Computed values

Compound & Symmetry & System & Theory & Result \\
\hline
Ca-Li-Ga compound Ca$_{2}$Li$_{3}$Ga & Cm, No. 8 & at the lattice parameters of Ca$_{2}$Au$_{3}$Ga & r2SCAN & average nearest-neighbour interatomic distance 2.748 Å; avg. 1NN shell distance (Li site) 3.043 Å \\
MoGe$_{2}$C$_{3}$ & P3m1, No. 156 & at the lattice parameters of MoSi$_{2}$C$_{3}$ & r2SCAN & average nearest-neighbour interatomic distance 1.921 Å; mean Ge-site bond distance (CN = 4) 1.910 Å \\
HfW & P21/m & on the lattice of TiW & r2SCAN & average nearest-neighbour interatomic distance 2.693 Å; mean Hf-site bond distance (CN = 14) 2.944 Å \\
W6GeSi2 & P-62m & on the lattice of Ti6GeSi2 & PBEsol & average nearest-neighbour interatomic distance 2.583 Å; avg. 1NN shell distance (W site) 2.749 Å \\